Simulation summary

r²SCANh run on C10H8N2 (P21/c), pressure: 3 GPa finished: theoretical E_g (direct) = 3.816 eV
HSE06+D3 run on C18H8N4O2 (C2/m), pressure: 2 GPa finished: theoretical E_g (direct) = 2.699 eV